DFT results

formula & symmetry & system & method & remark & defect formation enthalpy ΔHf [eV] \\
\hline
Nb4B2SnS & P-6m2 & neutral B-on-S antisite (B_S), 32-atom supercell, referenced to the pure elements & BEEF-vdW & doubtful: it includes the strain energy of another functional's geometry & 2.03 \\
Zr2Ti5NiSi8 & Pm & neutral Si-site vacancy (V_Si) (site 3 of 8), 32-atom supercell, referenced to the pure elements & r2SCAN+rVV10 & doubtful: it includes the strain energy of another functional's geometry & 1.75 \\
ordered Sn0.125Ge0.875Se0.875Te0.125 & Pmm2 & neutral interstitial Se (Se_i), 32-atom supercell, referenced to the pure elements & SOGGA & doubtful: it includes the strain energy of another functional's geometry & 1.24 \\
TaNb6 & I4/mmm & neutral Ta-on-Nb antisite (Ta_Nb) (site 2 of 3), 35-atom supercell, Ta-rich conditions & r2SCAN+SOC & - & -0.01 \\
Y8P4Se3 & C2/m & neutral Y-site vacancy (V_Y) (next to 3 P and 2 Se), 30-atom supercell, referenced to the pure elements & DFT-LDA & doubtful: it includes the strain energy of another functional's geometry & 3.63 \\
KAuSe2 & P4/mbm & neutral K-site vacancy (V_K), 32-atom supercell, referenced to the pure elements & r²SCAN & - & 3.43 \\
La2PtZn3Ga4 & P-4m2 & neutral Zn-on-La antisite (Zn_La), 30-atom supercell, referenced to the pure elements & GGA-PBEsol & - & 3.61 \\
Y3Zn4Al7 & P-1 & neutral Y-on-Al antisite (next to 5 Al, 2 Y and 3 Zn), 28-atom cell, from the pure elements & PET-OMat-S (machine-learned potential) & - & 1.38 \\
TiPt4Ni3Si8 & Pm & neutral Ni-on-Pt antisite (Ni_Pt) (site 2 of 4), 32-atom supercell, referenced to the pure elements & PET-OMat-S (machine-learned potential) & - & 0.46 \\
SbSe & C2/m & neutral interstitial Se (Se_i), 36-atom supercell, Sb-rich conditions & r2SCAN+D4 & doubtful: it includes the strain energy of another functional's geometry & 0.89 \\
ordered In0.125Al0.875P0.625As0.375 & Cm & neutral As-site vacancy (V_As) (site 2 of 3), 32-atom supercell, referenced to the pure elements & GGA-PBEsol & doubtful & 3.13 \\
Fr2WF6 & Fm-3m & neutral interstitial Fr (Fr_i), 36-atom supercell, referenced to the pure elements & TM & doubtful: it includes the strain energy of another functional's geometry & -0.04 \\